Calculated properties

compound; case; theory; remark; result
amorphous Ga-Zn-O with Ga:Zn = 2:1; "O atom (bonded to 1 Ga and 2 Zn; 3.90 Å from the defect) at an O vacancy holding one H (charge -1; as H on metal; the missing O was bonded to 2 Ga and 2 Zn; nearest metals Ga at 1.8 Å, Zn at 2.1 Å, Zn at 2.1 Å, Ga at 2.4 Å and Ga at 3.3 Å)"; LAK on r²SCAN geometries; "such values missed their lab check; a learned potential made the glass; metals trap two of the electrons; includes a lasting rearrangement of the glass"; electric quadrupole coupling constant C_Q of the O-17 nucleus -4.12 MHz
amorphous In-Ga-O with In:Ga = 1:2; O atom (bonded to 1 In and 3 Ga at 1.86 to 2.45 Å), quenched sample no. 5, free of defects; HSE06 on r²SCAN geometries; "such values missed their lab check; a learned potential made the glass; the sign means little, as η is near 1"; electric quadrupole coupling constant C_Q of the O-17 nucleus -2.69 MHz
amorphous In-Zn-O with In:Zn = 2:1; "O atom (bonded to 2 In and 1 Zn; to 3 In and 1 Zn without the defect; 3.93 Å from the defect) at interstitial H (charge -1; as a hydroxyl; nearest metals In at 2.4 Å, In at 2.6 Å, Zn at 2.7 Å, Zn at 2.7 Å and In at 2.8 Å)"; HSE06 on r²SCAN geometries; "such values missed their lab check; a learned potential made the glass; it may ionize in a larger cell; metals trap two of the electrons, and in HSE06 such forms are almost never as stable as charge +1; the sign means little, as η is near 1"; electric quadrupole coupling constant C_Q of the O-17 nucleus 1.27 MHz
amorphous Ga-Zn-O with Ga:Zn = 5:1; O atom (bonded to 3 Ga at 1.83 to 1.88 Å), quenched sample no. 5, free of defects; r2SCAN meta-GGA; "such values missed their lab check; a learned potential made the glass"; "electric quadrupole coupling constant C_Q of the O-17 nucleus 5.91 MHz; EFG asymmetry parameter η 0.34"
amorphous 2:3:1 indium-gallium-zinc oxide; O atom (bonded to 1 In, 1 Ga and 1 Zn at 1.82 to 2.09 Å), quenched sample no. 5, free of defects; HSE06 on r²SCAN geometries; "such values missed their lab check; a learned potential made the glass"; electric quadrupole coupling constant C_Q of the O-17 nucleus 5.64 MHz
amorphous Ga-Zn-O with Ga:Zn = 1:5; "O atom (bonded to 4 Zn; 3.57 Å from the defect) at interstitial H (charge -1; as a hydroxyl; nearest metals Zn at 2.4 Å, Ga at 2.4 Å, Zn at 2.5 Å, Zn at 2.7 Å and Zn at 2.7 Å)"; r2SCAN meta-GGA; "such values missed their lab check; a learned potential made the glass; metals trap two of the electrons, and in HSE06 such forms are almost never as stable as charge +1; includes a lasting rearrangement of the glass; the sign means little, as η is near 1"; "electric quadrupole coupling constant C_Q of the O-17 nucleus -1.23 MHz; EFG asymmetry parameter η 0.90"
amorphous 1:4:1 indium-gallium-zinc oxide; "O atom (neighbours Ga at 1.87 Å (which has 4 O), Zn at 1.97 Å (4 O), Zn at 2.08 Å (4 O), Ga at 2.10 Å (5 O); 2.49 Å from the defect) at interstitial H (charge -1; as H on metal; nearest metals Ga at 1.7 Å, Zn at 1.8 Å, Ga at 2.8 Å, Ga at 3.0 Å and Ga at 3.1 Å)"; LAK on r²SCAN geometries; "such values missed their lab check; a learned potential made the glass; usually not the lowest form at this charge"; "electric quadrupole coupling constant C_Q of the O-17 nucleus -2.64 MHz; EFG asymmetry parameter η 0.31"
amorphous Ga-Zn-O with Ga:Zn = 1:1; "O atom (bonded to 2 Ga and 1 Zn; 3.16 Å from the defect) at interstitial H (charge -1; as a hydroxyl; nearest metals Zn at 2.4 Å, Zn at 2.5 Å, Ga at 2.6 Å, Ga at 2.8 Å and Zn at 3.0 Å)"; r2SCAN meta-GGA; "such values missed their lab check; a learned potential made the glass; metals trap two of the electrons; includes a lasting rearrangement of the glass"; "electric quadrupole coupling constant C_Q of the O-17 nucleus 4.85 MHz; EFG asymmetry parameter η 0.78"
amorphous In-Ga-O with In:Ga = 2:1; O atom (bonded to 2 In and 1 Ga at 1.83 to 2.20 Å), quenched sample no. 3, free of defects; r2SCAN meta-GGA; "such values missed their lab check; a learned potential made the glass; the sign means little, as η is near 1"; "electric quadrupole coupling constant C_Q of the O-17 nucleus -4.44 MHz; EFG asymmetry parameter η 0.92"
amorphous 3:2:1 indium-gallium-zinc oxide; "O atom (bonded to 3 In and 1 Ga; 3.17 Å from the defect) at interstitial H (charge -1; as a hydroxyl; nearest metals In at 2.5 Å, In at 2.6 Å, Ga at 2.6 Å, In at 2.6 Å and In at 2.8 Å)"; LAK on r²SCAN geometries; "such values missed their lab check; a learned potential made the glass; it may ionize in a larger cell; metals trap two of the electrons, and in HSE06 such forms are almost never as stable as charge +1; the sign means little, as η is near 1"; electric quadrupole coupling constant C_Q of the O-17 nucleus 1.89 MHz
amorphous In-Ga-O with In:Ga = 1:1; "O atom (neighbours Ga at 1.87 Å (which has 4 O), In at 2.00 Å (4 O), In at 2.25 Å (5 O); 2.16 Å from the defect) at an O vacancy (charge +2; the missing O was bonded to 3 In and 1 Ga; nearest metals In at 2.3 Å, Ga at 2.4 Å, In at 2.6 Å, In at 2.8 Å and In at 3.8 Å)"; HSE06 on r²SCAN geometries; "such values missed their lab check; a learned potential made the glass"; "electric quadrupole coupling constant C_Q of the O-17 nucleus 7.18 MHz; EFG asymmetry parameter η 0.29"